DFT results

| crystal | space group | system | experiment | functional | remark | result |
|---|---|---|---|---|---|---|
| monoclinic SrP$_{4}$ | P2$_{1}$/c | - | - | r2SCAN | - | hole mass (harmonic mean over directions) 0.455 m_e |
| trigonal BeCd$_{2}$SeTe$_{2}$ | P3m1 | - | - | LDA | - | calculated band gap 0.50 eV |
| tetragonal Hf$_{2}$PtH$_{2}$ | I4/mmm | - | - | OFR2 | - | volume 12.3 Å³/atom |
| monoclinic Cs$_{2}$SiS$_{3}$ | C2/m | ε = -2.25% along [010], all other strain components zero | - | r2SCAN | - | static dielectric constant 6.9 |
| Zn2SiS4 | Fd-3m | - | - | PBEsol | doubtful | static dielectric constant 19.1 |
| trigonal SnGe$_{4}$C | P3m1 | - | - | GAM | - | volume 23.1 Å³/atom |
| trigonal Ga$_{3}$N$_{2}$As | P3m1 | - | - | HSE06 | - | calculated band gap 0.00 eV |
| orthorhombic Mg$_{4}$S$_{2}$SeTe | Amm2 | - | - | SevenNet-0+D3(BJ) (machine-learned potential) | without LO-TO splitting | highest zone-center phonon 323 cm-1 |
| hexagonal ordered InTe$_{0.5}$Se$_{0.5}$ | P$\bar{6}$m2 | - | - | rVV10 | - | shear modulus (Hill average) 13.19 GPa; Young's modulus (Hill average) 33.90 GPa; elastic constant C11 53.59 GPa; elastic constant C12 20.00 GPa; elastic constant C13 14.44 GPa; elastic constant C33 36.78 GPa |
| monoclinic ZnTa$_{2}$O$_{6}$ | C2/m | same cell size and shape as CdTa$_{2}$O$_{6}$ | unstrained ZnTa2O6 (Pbcn): band gap = 4.36 eV | RS-DDH | - | calculated smallest direct gap 6.410 eV |
| trigonal Ba$_{2}$Zn$_{2}$O$_{2}$SeTe | P3m1 | - | - | WC | doubtful: it includes the strain energy of another functional's geometry | formation energy -1.73 eV/atom |
| trigonal CaVZnF$_{6}$ | P312 | - | - | MACE-MPA-0+D3(BJ) (machine-learned potential) | without LO-TO splitting | highest zone-center phonon 432 cm-1 |